{"compound": "CuAuSn", "space_group": "F-43m", "method": "r²SCAN", "volume [Å^3/atom]": 19.0}